First-principles data

At the rev-vdW-DF2 level, the reaction RhCp(CO)2* → Rh(cyclo[CCHCHCHCH])(CO)2* + H* on Rh(111) precovered with 7.6 CO per nm² (A = 1.57 nm²) (remark: this method missed its lab check on clean surfaces' barriers) shows an ETS − EIS, with the adsorbed reactant as initial state of 1.25 eV, a transition-state energy referenced to the vapor-phase reactant of -1.55 eV and a ΔEa,app (covered − clean), with gas-phase reference states of 1.09 eV.
According to ωB97M-V//ωB97X-D3(BJ), the gas-phase dissociation FeCpMe(CO)2⁻ → FeCp(CO)2⁻ + CH3 (remark: not checked against measurements; the double hybrid and the other functionals disagree) has a ΔE_diss(0 K) of 1.02 eV.
According to PBEsol ΔSCF on r2SCAN+rVV10 geometries, a Cl atom (bonded to Mo) of intact adsorbed MoOCl4 on adsorbate-free Co (0001) facet (surface coverage 1.19 nm⁻²) (remark: not checked against measurements; at best metastable, as a reacted form is lower; a charge-transfer final state, so the main line may lie higher) has a Cl 2p3/2 BE shift (after adding the work function of the surface without adsorbates, reference: Cl attached to Mo in MoOCl4 vapor) of -2.93 eV.
According to r²SCAN, an In atom (bonded to 5 O; 3.16 Å from the defect) at interstitial H (charge +1; as a hydroxyl; nearest metals Zn at 2.3 Å, In at 2.6 Å, In at 2.7 Å, In at 2.8 Å and In at 3.0 Å) in amorphous indium zinc oxide with an atomic In:Zn ratio of 2:1 (remark: such values missed their lab check, which had only other elements; a learned potential made the glass) has a C_Q(¹¹⁵In) of 181 MHz and an asymmetry parameter η of the electric field gradient tensor of 0.52.
At the RPBE//rev-vdW-DF2 level, the reaction CH2N* → CH2* + N* on Si/Ti-terminated Ti5Si3(0001) (remark: not checked against measurements; the program warned about an electronic state; an adsorbed atom has sunk below the surface) shows a reaction energy E_rxn, non-interacting separate adsorbates of -2.32 eV.
According to transition-state theory on HSE06-D3(BJ)//r2SCAN+rVV10, the reaction O-AlH2(NEtMe2)* + NH3 → O-AlH(NH2)(NEtMe2)* + H2 (co-reactant's ligand exchange; following O-H* + AlH3(NEtMe2) → O-AlH2(NEtMe2)* + H2; the grafted Al is bonded to one O of the surface) on α-cristobalite SiO2(101) with a single-silanol density of 4.9 nm⁻² (simulation cell of area 1.63 nm²) (remark: r2SCAN+rVV10 missed its lab check on barriers; a lower path may exist) has a log10 of the reaction rate per free site (s⁻¹) from the gas phase at 1 Torr and 100 °C of 1.5, a log10 of the reaction rate per free site (s⁻¹) from the gas phase at 1 Torr and 200 °C of 1.5, a log10 of the reaction rate per free site (s⁻¹) from the gas phase at 1 Torr and 300 °C of 1.6, a log10 of the reaction rate per free site (s⁻¹) from the gas phase at 1 Torr and 400 °C of 1.7, a log10(kf/s⁻¹) at 100 °C starting from the adsorbed pre-reaction complex of 3.6 and a log10(kf/s⁻¹) at 200 °C starting from the adsorbed pre-reaction complex of 5.3.
According to harmonic transition-state theory on optB88-vdW//rev-vdW-DF2, CH3OH* dissociation to CH3O* + H* on PF3/Ru(0001) with 2.9 PF3 species/nm² (A = 1.02 nm²) (remark: the same calculation in rev-vdW-DF2 missed its lab check on clean surfaces' barriers) has a log10 of the forward rate coefficient in s⁻¹ at 200 °C of 4.9, a log10 of the forward rate coefficient in s⁻¹ at 300 °C of 6.3, a log10 of the forward rate coefficient in s⁻¹ at 400 °C of 7.3 and a log10 of the reverse rate constant in s⁻¹ at 300 °C, per site at unit coverages of 1.8.
According to GGA-PBEsol, randomly distributed substitutional S on Si sites in TiSi2 (titanium disilicide) (Fddd, no. 70) (11.9 defects per 100 lattice sites, i.e. 18% of the Si sublattice) has a minimum interatomic distance r_min for S-S pairs of 2.68 Å, a shortest S–Ti distance of 2.40 Å, a shortest S–Si distance of 2.36 Å, a minimum interatomic distance r_min for Ti-Ti pairs of 2.98 Å, a shortest Ti–Si distance of 2.48 Å and a minimum interatomic distance r_min for Si-Si pairs of 2.39 Å.
At the ωB97M-V/SMD//B3LYP-D4 with 12 explicit outer waters level, the aqueous equilibrium [Ge(OH)5]⁻ + C3H6O3 ⇌ [Ge(C3H4O3)(OH)3]⁻ + 2 H2O (ligand, in any protonation state: L-lactate) (remark: not checked against measurements, and ωB97M-V/SMD's mean absolute error on binding constants is 2.5 log units) shows a base-10 logarithm of the equilibrium constant at 25 °C of 8.8 and a standard reaction Gibbs energy at 25 °C of -50.1 kJ/mol.
According to ωB97M-V//ωB97X-D3(BJ), the gas-phase ligand-exchange reaction MoO2Cl2 + Ga(CH3)3 → MoO2(CH3)Cl + Ga(CH3)2Cl (remark: not checked against measurements) has a H(TS) − H(separated reactants) at 298 K on the singlet (S = 0) surface of -1.2 kJ/mol.
According to rev-vdW-DF2//r2SCAN+rVV10, the etch step (*Ge)SiH2F + HCl(g) → *GeH + SiH2ClF(g) (HCl breaking the last Si-Ge back bond) on Ge(111):H (1 H per top Ge) (in-plane cell area of 1.25 nm²) (remark: r2SCAN+rVV10 missed its lab check on barriers) has a reaction barrier measured from the adsorbed initial state of 1.06 eV, a barrier height relative to the separated reactants of 0.85 eV, a reverse barrier from the adsorbed products of 1.64 eV and an overall energy barrier (largest increase from any state to a subsequent one, including desorption) of 1.06 eV.
At the r2SCAN+rVV10 on r2SCAN geometries level, an isolated Ag atom dissolved in a-SiOₓ of composition x = 1.5 (total charge +1, EF halfway between the band edges, sample mean over cells with the metal at each cell's lowest-energy site) (remark: not checked against measurements; the glass is a bond-switching model) shows an E_sol vs. bulk Ag of 2.36 eV and an E_sol (ref. free Ag atom) of -0.81 eV.
At the r2SCAN+rVV10 level, the etch step *Al + *NH + HF(g) + HF(g) → *Al-F + *NH-H + HF(g) (HF splitting its H-F bond over Al and NH, with a second HF as the proton's relay) on AlN(10-10) passivated with a single NH2 on every outermost Al and a single H on every outermost N (in-plane cell area of 0.93 nm²) (remark: other bonds change too; the saddle covers only a later part of the step) shows a change in the slab's outward dipole per simulation cell on going from the unreacted surface to the saddle point of -0.05 e Å.
According to PBEsol on HSE06 geometries, the Zr_Hf-Al_Hf associate in baddeleyite-type hafnium oxide (charge 0, spin 1/2, about C1 symmetry, nucleus: Hf with 7 O at 2.04 to 2.29 Å, 2.29 Å from the atom with the most spin) (remark: a lower, rearranged state exists) has an integrated spin magnetization in the atom's Voronoi volume of -0.010 electrons.
According to HISS, a Si dangling bond with three N back-bonds and added SH near the Si3N4 interface on the polar faces of GaN (N-face (000-1) GaN/a-Si3N4 interface 2, 5.1 Å into the Si3N4) (remark: one site in one model; the site was built around H, so may be tight; a lower structure may be missing; the passivant also bonds to other atoms; its rebonding leaves an atom further out short of a bond; its depth differs with its charge; not checked against measurements) has a passivation reaction energy (negative if exothermic) exchanging atoms with orthorhombic S8 and H2 molecules (Fermi level at mid-gap of GaN) of -1.74 eV and a H2S-based passivation reaction energy with 1/2 H2 by-product (negative if exothermic), Fermi energy at mid-gap of GaN of -1.24 eV.
At the LAK on r2SCAN geometries level, a Ga atom (bonded to 4 O; 3.07 Å from the defect) at an O vacancy (charge 0; the missing O was bonded to 1 In, 1 Ga and 1 Zn; nearest metals Ga at 1.7 Å, Zn at 1.7 Å, In at 2.9 Å, Ga at 3.1 Å and Ga at 3.2 Å) in a-In–Ga–Zn–O with cation ratio In:Ga:Zn = 1:2:1 (remark: such values missed their lab check; a learned potential made the glass; includes a lasting rearrangement of the glass; the sign means little, as η is near 1) shows a ⁷¹Ga NMR quadrupolar coupling parameter C_Q of 13.0 MHz.